Calculated properties

When the reaction [C6H6N]* + Hf(OtBu)4 → OtBu* + [C6H6N]Hf(OtBu)3 (Hf(OtBu)4 = tetrakis(tert-butoxo)hafnium) at a full inhibitor layer of aniline (bound by aniline + OH* → C6H6N* + H2O; 4.2 per nm²), less one molecule per cell, on amorphous HfO2 with 6.7 OH per nm² (1.19 nm² cell) is calculated with HSE06-D3(BJ)//r²SCAN+rVV10 (remark: not checked against measurements; an unconfirmed saddle; crowded by its periodic images; one patch of a glass that a learned potential made), the transition-state energy relative to the adsorbed state is 2.14 eV.
We ran ωB97M-V//r²SCAN+rVV10 on the reaction SiCl4(g) → SiCl3* + Cl* (dissociative adsorption) at two neighbouring atoms of a step's edge (bare C and bare C) on otherwise hydrogen-covered (0001) face of 4H-SiC with bilayer steps (A = 2.62 nm² per surface cell) (remark: r2SCAN+rVV10 missed its lab check on barriers; a spin crossing wasn't calculated) and found that its forward reaction barrier from the adsorbed state is 1.37 eV, its TS energy vs. separated reactants is 0.92 eV, its activation energy of the reverse reaction is 2.62 eV and its overall activation energy, largest rise from any state to a later one is 1.37 eV.
When the reaction GeH2(g) → GeH2* (addition to dangling bonds; the Ge atom bridges the two sites) at neighbouring atoms of two dimers in one row (bare Si and bare Si) on adsorbate-free Si(001)-(2×1) (A = 2.36 nm² per surface cell) is calculated with rev-vdW-DF2//r²SCAN+rVV10 (remark: r2SCAN+rVV10 missed its lab check on barriers; a barrierless path may exist; a lower path may exist; a state with two lone dangling bonds may have a lower, spin-polarized form), the forward reaction barrier from the adsorbed state is 0.83 eV, the TS energy vs. separated reactants is -1.82 eV and the activation energy of the reverse reaction is 0.70 eV.
When the reaction O-SiH(NMe2)2* → O-SiH(NMeCH2)* + HNMe2 (hydrogen transfer between ligands; following O-H* + SiH(NMe2)3 → O-SiH(NMe2)2* + HNMe2; the grafted Si is bonded to one O of the surface) on α-cristobalite SiO2(101) with single silanols (one OH per surface Si) at 4.9 per nm² (A = 1.63 nm² per surface cell) is calculated with r²SCAN+rVV10 (remark: not checked against measurements; a lower path may exist), the forward reaction barrier, Ea,fwd is 2.59 eV.
We ran HSE06-D3(BJ)//r²SCAN+rVV10 on the etch step (*N)2(*NH)Si(NH2) + HF(g) + HF(g) → (*N)2(*NH)SiF + HF(g) + NH3(g) (HF replacing NH2, with a second HF as the proton's relay) on β-Si3N4(0001) with 6.0 NH2 and 6.0 NH per nm² (1.50 nm² cell) (remark: r2SCAN+rVV10 missed its lab check on barriers; a higher saddle may lie on the way; the saddle covers only a later part of the step) and found that its ΔE‡ from an intermediate is 1.21 eV and its ETS relative to the separated reactants is -0.32 eV.
We ran HSE06-D3(BJ)//r²SCAN+rVV10 on the reaction BH3(g) → BH2* + H* (dissociative adsorption) at the two atoms of one dimer (bare Si and bare Si) on adsorbate-free Si0.5Ge0.5(001)-(2×1) with its in-plane lattice constrained to that of Si (−2.0%) (A = 2.36 nm² per surface cell) (remark: r2SCAN+rVV10 missed its lab check on barriers; one random arrangement of the alloy) and found that its forward reaction barrier from the adsorbed state is 0.09 eV, its TS energy vs. separated reactants is -1.98 eV and its activation energy of the reverse reaction is 0.01 eV.
We ran r²SCAN+rVV10 on the reaction SiMe2(C2H4CF3)(NMe2) → C7H15F3NSi* + H* (by C-H scission; SiMe2(C2H4CF3)(NMe2) = (dimethylamino)dimethyl(3,3,3-trifluoropropyl)silane) on bare (110) face of tungsten (A = 1.13 nm² per cell) (remark: this method missed its lab check on barriers) and found that its transition-state energy relative to the adsorbed state is 0.32 eV and its apparent activation energy relative to the separated reactants is -1.22 eV.
When the reaction SiMe3(NMe2) → SiMe3* + NMe2* (SiMe3(NMe2) = (dimethylamino)trimethylsilane) on amorphous WO3 slab with a surface OH density of 4.1 per nm², modeling the native oxide on tungsten (A = 1.46 nm² per cell) is calculated with r²SCAN+rVV10 (remark: this method missed its lab check on barriers; one patch of a glass that a learned potential made), the transition-state energy relative to the adsorbed state is 0.92 eV and the apparent activation energy relative to the separated reactants is 0.03 eV.
When the reaction O-H* + Mo(NtBu)2(NMe2)2 → O-Mo(NtBu)2(NMe2)* + HNMe2 (Mo(NtBu)2(NMe2)2 = bis(tert-butylimido)bis(dimethylamido)molybdenum) at a full inhibitor layer of acetylacetone (enol) (bound by Hacac + OH* → C5H7O2* + H2O; 3.6 per nm²) on amorphous Al2O3 with 7.2 OH per nm² (1.11 nm² cell) is calculated with optB88-vdW//r²SCAN+rVV10 (remark: not checked against measurements; a surface atom is drawn up, over an unknown barrier; an unconfirmed saddle; crowded by its periodic images; one patch of a glass that a learned potential made; the slab has a lower form), the transition-state energy relative to the adsorbed state is 1.54 eV.
We ran optB88-vdW//r²SCAN+rVV10 on the reaction tBuCOOH → C5H9O2* + H* (by C-H scission; tBuCOOH = pivalic acid) on bare (111) face of copper (A = 0.88 nm² per cell) (remark: r2SCAN+rVV10 missed its lab check on barriers) and found that its transition-state energy relative to the adsorbed state is 1.76 eV and its apparent activation energy relative to the separated reactants is 1.06 eV.
We ran RPBE//r²SCAN+rVV10 on the reaction H* + H* → H2(g) (recombinative desorption) at neighbouring atoms of two dimers in one row (Ge-H and Ge-H) on H:Ge(001)-2×1 with one B atom paired with the first atom in its dimer (bare B (no H), cell area 2.56 nm²) (remark: r2SCAN+rVV10 missed its lab check on barriers) and found that its forward reaction barrier, Ea,fwd is 1.36 eV and its barrier for the back reaction of the adsorbed products is 0.39 eV.
When the reaction RuCpEt(CO)2 → Ru(C5H5)Et(CO)* + CO* (RuCpEt(CO)2 = dicarbonyl(cyclopentadienyl)(ethyl)ruthenium) on bare (0001) face of ruthenium (A = 1.01 nm² per cell) is calculated with rev-vdW-DF2//r²SCAN+rVV10 (remark: r2SCAN+rVV10 missed its lab check on barriers), the transition-state energy relative to the adsorbed state is 0.06 eV and the apparent activation energy relative to the separated reactants is -2.65 eV.
We ran rev-vdW-DF2//r²SCAN+rVV10 on the reaction AsH3(g) + Cl* → AsH2* + HCl(g) (exchange with a surface group; the two bonds swap partners) at a surface Ge atom on Cl/Ge(111) (A = 1.25 nm² per surface cell) (remark: not checked against measurements) and found that its forward reaction barrier from the adsorbed state is 1.48 eV, its TS energy vs. separated reactants is 1.38 eV, its barrier for the back reaction of the adsorbed products is 1.64 eV and its overall reaction barrier, maximum energy rise from any state to a subsequent state, including product desorption is 1.48 eV.
We ran optB88-vdW//r²SCAN+rVV10 on the reaction HfI4 → HfI3* + I* on bare cubic TaN(100), distorted (A = 1.54 nm² per cell) (remark: r2SCAN+rVV10 missed its lab check on barriers; its electronic state is in doubt; the ideal slab's distortion is peculiar to this cell) and found that its transition-state energy relative to the adsorbed state is 0.67 eV.
When the etch step CH2F2(g) → CH2F (on 1 O and 1 Ti) + F (on 1 Ti) (CH2F2 breaking its C-F bond) on pristine rutile TiO2(110) (surface area of 1.15 nm² per cell) is calculated with HSE06-D3(BJ)//r²SCAN+rVV10 (remark: not checked against measurements; sensitive to the slab's thickness), the intrinsic barrier from the adsorbed state is 1.65 eV, the ETS relative to the separated reactants is 0.99 eV, the activation energy of the reverse reaction is 2.84 eV and the overall energy barrier (largest energy rise from any state to any later state) is 1.65 eV.
When the reaction Mo(CO)6 → Mo(CO)5* + CO on TiN(111), with a full layer of O in the places of the next N, and H on one O in three (0.93 nm² cell) is calculated with r²SCAN+rVV10 (remark: this method missed its lab check on barriers; the saddle may be that of another motion), the transition-state energy relative to the adsorbed state is 1.33 eV and the apparent activation energy relative to the separated reactants is 0.80 eV.